{"formula": "GaAl7P4As4", "sg": "P1", "case": "neutral P vacancy (site 4 of 4), 32-atom cell", "xc": "PBEsol", "calculated E_LUMO − E_HOMO [eV]": 0.000}